Calculated properties

One impact of a neutral 50 eV Ar atom on (2×1)-reconstructed silicon (100) surface with one hydrogen atom bonded to each dimer atom (normal incidence, impact parameter 0.35 Å to H (1.4 Å above the top) and 0.28 Å to Si (at the top), slab at 0 K, depths below the host's highest atom, negative above it) was studied in r²SCAN molecular dynamics (remark: one trajectory, not a mean), where its projectile depth in the 0.8 fs snapshot equals -4.32 Å, its projectile depth in the 5 fs snapshot equals -3.67 Å, its projectile depth in the 9.2 fs snapshot equals -3.02 Å, its projectile depth in the 13.5 fs snapshot equals -2.37 Å, its projectile depth in the 18 fs snapshot equals -1.74 Å and its projectile depth in the 23.1 fs snapshot equals -1.12 Å.
Within r²SCAN+rVV10, Mo(100) + 15.2 H/nm² (adsorbed on the bare surface) (0.79 nm^2 surface supercell) (remark: r2SCAN+rVV10's magnetism here may be an artefact) is found to have a q_H from Bader charge analysis, averaged over added H with 2 Mo in the first coordination shell of -0.40 e and a mean H-Mo bond distance for added H coordinated to 2 Mo of 1.862 Å.
Within HSE06 on r²SCAN geometries, an O atom (bonded to 1 In and 2 Zn; 3.80 Å from the defect) at interstitial H (charge +1; as a hydroxyl; nearest metals Zn at 2.4 Å, Zn at 2.4 Å, In at 2.6 Å, Ga at 2.7 Å and In at 2.9 Å) in a-InGaZnO (In:Ga:Zn = 5:1:6) (remark: such values missed their lab check; a learned potential made the glass) is found to have a ¹⁷O QCC (C_Q) of 5.08 MHz.
the reaction Ti(N(CH3)2)2Cl2* → Ti(N(CH3)2)Cl2* + N(CH3)2* on Al-terminated Al3Ti(110) precovered with 17.9 Ti per nm² (cell cross-section 1.4 nm^2) was studied in optB88-vdW//rev-vdW-DF2 (remark: the same calculation in rev-vdW-DF2 missed its lab check on clean surfaces' barriers; the surface itself rearranges; the program warned about an electronic state), where its change in apparent activation energy relative to the clean surface, both measured from the gas phase equals -4.04 eV.